AsBaFe₂Sb (#107) / r2SCAN / calculated band gap: 0.00 eV